| Crystal | Space group | Case | Functional | Remark | Result |
|---|---|---|---|---|---|
| Ti3Re2Ga | P4/mmm | - | r²SCAN | - | bulk modulus B 188 GPa |
| Li3Ho5S8 | I4/mmm | - | r²SCAN | - | V/N 20.0 Å³ per atom |
| MgMnO3 | R-3 | - | r²SCAN+U | - | V/N 9.7 Å³ per atom |
| Ra3In2O5F2 | I4/mmm | - | r²SCAN | - | V/N 17.5 Å³ per atom |
| HfTiO4 (hafnium titanate) | P21212 | (1 0 1) surface plane | r²SCAN | - | surface energy σ 1.24 J/m^2 |
| CaCo4(TeO3)4Br2 | C2/c | - | r²SCAN+U+rVV10 | the magnetic order is undecided | max. atomic moment 2.59 μB; Js 0.00 T; energy change from FM to the most stable non-FM ordering -4 meV per magnetic atom |
| CaPd3O4 | Pm-3n | - | HSE06 with spin-orbit coupling | - | difference between the direct and fundamental band gaps (HSE06+SOC) 0.00 eV; spin–orbit lowering of the HSE06 gap Eg 0.08 eV |
| SrCa3Pt | Cmmm | - | r²SCAN | - | ρ 3.79 g/cm³; formation energy ΔEcp relative to the most competing phases 33 meV per atom; cohesion energy 3.23 eV/atom; D(EF) 0.68 per eV per atom |
| BaMgSbF | P4/nmm | - | AFQMC on the volume (with the RPA's size correction) | - | auxiliary-field QMC bulk modulus B 41.7 GPa; V_AFQMC 25.68 Å³ per atom; AFQMC volume correction -1.6 % |
| Ag2SiS3 | P21/c | - | HSE06, with r²SCAN's spin-orbit correction | - | computed band-gap energy (Eg) in the PV cell 2.51 eV |
| Al4CO4 (aluminum tetraoxycarbide) | Cmc21 | - | r²SCAN | - | modulus of rigidity (G) 73 GPa; E-modulus 186 GPa |
| V8MoCr2 | C2/m | - | r²SCAN | - | ρ 7.01 g/cm³; formation energy ΔEcp relative to the most competing phases 30 meV per atom; cohesion energy 4.56 eV/atom; D(EF) 1.08 per eV per atom |